compound & case & method & remark & result \\
\hline
a free-standing (010) film of 10 cation layers cut from θ (C2/m) Al2O3 & indexed on a 11.8 × 2.9 × 5.6 Å cell, with 3 HF taken up on each face per 64 Å² cell & r2SCAN+rVV10 & not checked against measurements & effective coordination number in cation layer 1 (counted from the surface, mean of both faces) 4.0; effective coordination number in cation layer 2 (counted from the surface, mean of both faces) 4.9; effective coordination number in cation layer 3 (counted from the surface, mean of both faces) 4.9; effective coordination number in cation layer 4 (counted from the surface, mean of both faces) 4.9; effective coordination number in cation layer 5 (counted from the surface, mean of both faces) 4.9 \\
freestanding (110)-oriented rutile GeO$_{2}$ (P42/mnm) film 4 cation layers thick & 2×1 surface cell, 36 Å², top and bottom faces each with 1 substitutions of 2 Cl for one O & r2SCAN+rVV10 & not checked against measurements & effective coordination number in cation layer 1 (counted from the surface, mean of both faces) 5.5; effective coordination number in cation layer 2 (counted from the surface, mean of both faces) 5.9 \\